Calculated properties

crystal & space group & case & functional & remark & ΔH$_f$ (E$_F$ = E$_{VBM}$ + E$_g$/2) [eV] \\
\hline
Zn3O(SO4)2 & P21/m & Li on Zn's site, site 2e at 0.37 0.25 0.26, in the growth that favours it most & r2SCAN with HSE06 band edges & further charges may be stable & 0.12 \\